Calculated properties

Formula; Space group; Case; Functional; Remark; Result
AlPt₅; Cmmm, #65; (0 1 0) surface plane, film 11.7 angstroms in thickness; LDA; doubtful: it includes the strain energy of another functional's geometry; surface energy 2.17 J/m2
BaCa₂PSb; P4mm, #99; -; HSE06; -; volume 38.3 Å³/atom
rhombohedral CuLaO₃; -; fluorine-on-oxygen substitution (FO), sublattice concentration 1/24; r2SCAN; doubtful; substitution energy -1.81 eV
MgS₃Y₂; P3̄m1, #164; -; PET-OMAD-S (machine-learned potential); -; formation energy -1.90 eV/atom